Calculations on gaseous Li(O2CH) (name: (formato)lithium) with ωB97X-D3(BJ) yield a Hirshfeld charge on the Li atom of 0.60 e and a Hirshfeld charge on the formato ligand of -0.60 e.
Calculations on gaseous LiMe⁻ (doublet, anion of: methyllithium) with ωB97X-D3(BJ) (remark: more diffuse functions might bind the anion more) yield a Hirshfeld charge on the Li atom of -0.36 e, a Hirshfeld charge on the methyl ligand of -0.63 e, a Hirshfeld spin population on the Li atom of 0.96 and a Hirshfeld spin population on the methyl ligand of 0.04.
With ωB97X-D3(BJ), we obtain for gaseous Li(OAc)⁺ (doublet, cation of: (acetato)lithium) a Hirshfeld charge on the Li atom of 0.72 e, a Hirshfeld charge on the acetato ligand of 0.28 e, a Hirshfeld spin population on the Li atom of 0.00 and a Hirshfeld spin population on the acetato ligand of 1.